Computed values

PBE force theorem gives Co2NiPt [P4/mmm] (transition: Curie) a Weiss constant θ from force-theorem J_ij of 1300 K, a magnon bandwidth from the magnetic force theorem of 504 meV and a spin-wave stiffness D from the magnetic force theorem of 779 meV Å².